With r²SCAN on r²SCAN+rVV10 geometries, we obtain for the reaction P=O + H2O → P(OH)-OH of one molecule with one P=O bond in BPSG (Si$_{28}$B$_6$P$_4$O$_{75}$ model, Si:B:P = 14:3:2) (at one 1.45 Å bond picked as typical, with the attacked P bonded to O at 1.45, O at 1.57, O at 1.57 and O at 1.58 Å, and the double bond's O to P at 1.45 Å, the 1st of 2 such) (remark: the same calculation in r2SCAN+rVV10 missed its lab check on reaction energies; the glass is a bond-switching model) an energy change on reaction, starting from the free gas and the gas-free glass (negative when favoured) of 0.15 eV.

With r²SCAN+rVV10//rev-vdW-DF2, we obtain for the reaction CH3C(O)CHCHCHCH* → CH3C(O)CHCHCHC* + H* on Ru(0001) (remark: not checked against measurements) a surface reaction energy ΔE, each adsorbate in its own cell of -0.38 eV.

Calculations on the reaction [O]* + MoO2(acac)2 → acac* + [O]MoO2(acac) (MoO2(acac)2 = bis(acetylacetonato)dioxomolybdenum) at a full inhibitor layer of acetic acid (bound by AcOH → C2H3O* + O* + ½ H2; 3.9 per nm²) on bare (110) face of molybdenum (1.54 nm² cell) with optB88-vdW//r²SCAN+rVV10 (remark: not checked against measurements) yield an E(separated products) − E(separated reactants) of 2.64 eV.

With ωB97M-V//r²SCAN+rVV10, we obtain for the reaction O-H* + Ta(NtBu)(NMe2)3 → O-Ta(NtBu)(NMe2)2* + HNMe2 (Ta(NtBu)(NMe2)3 = (tert-butylimido)tris(dimethylamido)tantalum) on methylated amorphous SiO$_2$ as a model for SiOCH, with 2.8 Si–CH$_3$ nm⁻² and 1.4 OH nm⁻² (1.45 nm² cell) (remark: not checked against measurements; one patch of a glass that a learned potential made; the slab may have a lower form) a reaction energy before product desorption, relative to the separated reactants of -2.25 eV, an E(separated products) − E(separated reactants) of -1.55 eV and a reaction energy for desorption of the gaseous product of 0.70 eV.